CuAl3P2S2 (P-4m2), on the lattice of CuAl3P2Se2
functional: r2SCAN
bulk elastic modulus: 61 GPa